{"compound": "TiZr3O8", "space_group": "Pmm2", "system": "on the lattice of HfZr3O8", "method": "DFT (PBE)", "average distance from each atom to its closest neighbor [Å]": 2.010, "avg. NN distance at the Ti site (4 neighbors) [Å]": 1.955}
{"compound": "CaCNSb", "space_group": "R3m", "system": "on the lattice of CaCNAs", "method": "DFT (PBEsol)", "average distance from each atom to its closest neighbor [Å]": 1.711, "d_avg (Sb site to first-shell neighbours) [Å]": 1.949}
{"compound": "CdGePAs", "space_group": "R3m", "system": "+4.5% shear strain between [11-20] and [0001]", "method": "DFT (PBEsol)", "average distance from each atom to its closest neighbor [Å]": 2.386, "minimum first-shell distance around Cd [Å]": 2.463, "longest Cd–X distance (X = first-shell neighbor) [Å]": 2.699}
{"compound": "AgCoO2", "space_group": "R-3m", "system": "on the lattice of NaCoO2", "method": "r2SCAN meta-GGA", "average distance from each atom to its closest neighbor [Å]": 2.012, "avg. NN distance at the Ag site (6 neighbors) [Å]": 2.356}
{"compound": "BiAsSeTe2", "system": "sheet", "method": "DFT (PBE)", "average distance from each atom to its closest neighbor [Å]": 2.838, "geometric thickness (center to center of the outermost atoms) [Å]": 7.100, "a [Å]": 4.153, "unit-cell edge length b [Å]": 7.254, "avg. NN distance at the As site (6 neighbors) [Å]": 2.918}
{"compound": "Cd3SeTe2", "space_group": "P3m1", "system": "-3.6% uniaxial strain along [0001], other dimensions held", "method": "DFT-LDA", "average distance from each atom to its closest neighbor [Å]": 2.664, "minimum first-shell distance around Se [Å]": 2.579, "longest Se–X distance (X = first-shell neighbor) [Å]": 2.643}
{"compound": "Na3PSe4", "space_group": "I-43m", "system": "on the lattice of Na3SbSe4", "method": "DFT (PBE)", "average distance from each atom to its closest neighbor [Å]": 2.564, "avg. NN distance at the P site (4 neighbors) [Å]": 2.249}
{"compound": "Ga2PSb", "space_group": "R3m", "system": "on the lattice of Ga2AsSb", "method": "DFT (PBE)", "average distance from each atom to its closest neighbor [Å]": 2.510, "avg. NN distance at the P site (4 neighbors) [Å]": 2.520}